Computed values

low quartz (silica), defect pair of a gallium atom occupying a silicon lattice site and hydrogen in an interstitial position, charge +1, spin 1/2, about C1 symmetry, nucleus: O with 2 Si at 1.59 to 1.64 Å, 2.53 Å from the atom with the most spin by DD-PBE0 on HSE06 geometries (remark: HSE06, which gave the structure, may spread the hole too far) => isotropic ¹⁷O hyperfine coupling a -13.3 MHz, axial ¹⁷O hyperfine coupling b (A∥ = a + 2b) -9.02 MHz, quadrupole coupling eQVzz/h of ¹⁷O -5.20 MHz, net spin on the atom (in its Voronoi cell) 0.045 electrons